[MS-B86bl] LaYOs4 (F-43m), neutral Y vacancy, 48 atoms per supercell: density of states within about 0.4 eV of the Fermi level = 1.150 states/eV per atom
[r²SCAN] ZrNb2Mo2 (Cmcm), (001) surface, 4.7 Å film: density of states within about 0.2 eV of the Fermi level = 1.131 states/eV per atom